Simulation summary

Compound & Symmetry & Method & Remark & Result \\
\hline
Rb4Ag2SbAs & Amm2 & r²SCAN with spin–orbit coupling & - & valence spin splitting 5 meV; conduction spin splitting 0.00 meV; conduction spin splitting coefficient α 0.12 eV Å \\
V2Au & C2/m & r2SCAN meta-GGA & - & plasma frequency 2.28 eV; rms Fermi velocity 1.91 ×10⁵ m/s; resistivity times mean free path 19.4 ×10⁻¹⁶ Ω m²; lowest plasma frequency 2.09 eV; highest plasma frequency 2.45 eV; resistivity times mean free path along best axis 16.9 ×10⁻¹⁶ Ω m² \\
Cs3RbV2O7 & C2/m & HSE06 hybrid DFT & - & calculated least direct gap 5.21 eV; calculated band gap with spin-orbit coupling 5.17 eV \\
V3Mo3B4 & Amm2 & r2SCAN meta-GGA & - & states at the Fermi level per eV per atom of its element (V 3d) 0.95; states at the Fermi level per eV per atom of its element (Mo 4d) 0.46; states at the Fermi level per eV per atom of its element (B 2p) 0.080 \\
LaRhGa & Pnma & r2SCAN meta-GGA & metallic, and in good metals electrons carry most of the heat & bulk over shear modulus 2.66; longitudinal sound speed 4.02 km/s; transverse sound speed 2.01 km/s; mean sound speed 2.26 km/s; Debye temperature 244 K; minimum lattice thermal conductivity 0.59 W/(m K) \\
VNi9Si2 & P4/mmm & r2SCAN meta-GGA & - & net moment 0.0 μB/atom \\
BaMg5Si2 & Immm & r2SCAN meta-GGA & - & nearest neighbours (Mg–Si) 2.71 Å; nearest neighbours (Ba–Si) 3.49 Å \\
BaIn2F8 & C2/m & r2SCAN meta-GGA & - & mean Bader basin volume (Ba) 21.9 Å³; mean Bader basin volume (In) 10.6 Å³; mean Bader basin volume (F) 12.4 Å³ \\
BaPdSb3 & Cmcm & r²SCAN+rVV10 & - & reflectance (450 nm) 51 %; reflectance (550 nm) 53 %; reflectance (633 nm) 55 %; reflectance (650 nm) 56 % \\
NaPtAlO4 & Imma & r2SCAN meta-GGA & - & elastic constant (C44) 86.1 GPa; elastic constant (C55) 80.5 GPa; elastic constant (C66) 35.9 GPa \\
PrNi2Si2 & I4/mmm & r2SCAN meta-GGA & - & states at the Fermi level 0.62 per eV per atom \\
Fe4Zn3 & I4/mmm & r2SCAN meta-GGA & - & mean Bader charge (Fe) 0.05 e; mean Bader charge (Zn) -0.07 e \\
C12H11FeNO5S & P-1 & r²SCAN with spin–orbit coupling & - & r2SCAN gap with the coupling 2.90 eV \\
C15H23NO & C2 & r²SCAN+rVV10 & - & shear modulus 5.5 GPa; Young's modulus 14.0 GPa; Poisson ratio 0.27; density 1.16 g/cm³; hydrostatic bulk modulus 10.2 GPa; universal anisotropy index 0.25 \\
Pb2InI5 & I4/mcm & r²SCAN+rVV10 & - & distance to the next valence band 0.15 eV \\
La4PdAu3 & Pmm2 & r2SCAN meta-GGA & - & unscreened plasma energy of free electrons 3.88 eV; least unscreened plasma energy over polarisations 3.48 eV; lowest plasmon 11.74 eV; plasmonic quality −ε1/ε2 at 633 nm 0.55; sunlight absorbed by an opaque piece 40 %; daylight through a 10 nm film 40 % \\
Co8NiSi4B2 & I-42m & r2SCAN meta-GGA & - & elastic constant (C11) 383 GPa; elastic constant (C12) 158 GPa; elastic constant (C13) 158 GPa; elastic constant (C33) 357 GPa; elastic constant (C44) 112 GPa; elastic constant (C66) 126 GPa \\
Cs3CeCu2Br9 & P-3m1 & r²SCAN+rVV10 & - & magnetisation 0.038 T; spin polarisation at Fermi level -1 % \\
KBaPO4 (potassium barium phosphate) & Pnma & r²SCAN shifted to the HSE06 gap & - & onset of direct absorption at 1 per μm 7.33 eV; calculated onset above band gap 0.42 eV; onset of direct absorption at 10 per μm 8.14 eV; direct absorption at 589 nm 0.00 per μm; efficiency of an ideal solar cell 0.5 μm thick by direct absorption 0.0 % \\
Li2SrSnO4 & I-42m & r2SCAN meta-GGA & - & electron mass (in the ab plane) 0.54 m_e; electron mass (along c) 0.38 m_e \\
YAgGe2S6 & C2/c & r2SCAN meta-GGA & - & volume 23 Å³/atom \\
Tm6Zn23 & Fm-3m & r2SCAN meta-GGA & - & shear modulus 50.3 GPa; Young's modulus 127 GPa; Poisson ratio 0.26; density 8.69 g/cm³; hydrostatic bulk modulus 89.6 GPa; universal anisotropy index 0.35 \\
Bi4In2S9 & P-3c1 & r²SCAN+rVV10 & - & electron mass (in the ab plane) 0.23 m_e; electron mass (along c) 0.72 m_e \\
SrPd2AsP & I4/mmm & r2SCAN meta-GGA & - & interband ε2 (3 eV) 9.0; interband ε2 (5 eV) 5.5 \\